Calculations on the gas-phase dissociation HfCl3(OiPr) → HfCl3 + OiPr with PBE0-D3(BJ)//ωB97X-D3(BJ) (remark: not checked against measurements) yield a bond dissociation energy at 0 K of 5.30 eV.
Calculations on the gas-phase dissociation AlMe(OSiH3) → Al(OSiH3) + CH3 with B2GP-PLYP-D3(BJ)//ωB97X-D3(BJ) (remark: not checked against measurements) yield a bond dissociation energy at 0 K of 1.35 eV.
Calculations on the gas-phase dissociation GaH(AsH3) → Ga(AsH3) + H with CCSD(T)//ωB97X-D3(BJ) (remark: not checked against measurements) yield a bond dissociation energy at 0 K of 2.84 eV.
Calculations on the gas-phase dissociation MoCl3(OiPr) → MoCl3 + OiPr with r²SCAN-D4//ωB97X-D3(BJ) (remark: not checked against measurements) yield a bond dissociation energy at 0 K of 3.49 eV.
Calculations on Br atom loss from gaseous TeBr2 to form TeBr with PBE0-D3(BJ)//ωB97X-D3(BJ) (remark: not checked against measurements) yield a bond dissociation energy at 0 K of 2.10 eV.
With PBE0-D3(BJ)//ωB97X-D3(BJ), we obtain for the gas-phase dissociation PdO → Pd + O (remark: not checked against measurements) a bond dissociation energy at 0 K of 2.40 eV.
Calculations on the gas-phase dissociation GaHEt2 → GaEt2 + H with ωB97M-V//ωB97X-D3(BJ) (remark: not checked against measurements) yield a bond dissociation energy at 0 K of 3.40 eV.
With r²SCAN-D4//ωB97X-D3(BJ), we obtain for the NH2 + CH2 dissociation channel of the isolated CH2NH2 molecule (parent molecule: aminomethyl radical) (remark: not checked against measurements) a bond dissociation energy at 0 K of 4.15 eV.